Simulation summary

compound & space group & functional & remark & result \\
\hline
monoclinic Sb$_{6}$S$_{3}$Se$_{2}$Te$_{4}$ & No. 8 & optB88-vdW & doubtful: the gap is so narrow that the bands may be inverted & directionally averaged hole effective mass (harmonic mean) 0.247 m0 \\
monoclinic HfMgNa$_{2}$Te$_{4}$ & No. 10 & PET-OMAD-S (machine-learned potential) & - & polycrystalline shear modulus in the Voigt-Reuss-Hill approximation 17.76 GPa; Hill-averaged Young's modulus 44.77 GPa; Poisson's ratio (Voigt–Reuss–Hill average) 0.260; isotropic aggregate V$_{P}$ 3.126 km/s; shear sound speed (polycrystalline) 1.779 km/s; Debye temperature from elastic wave velocities 193.7 K \\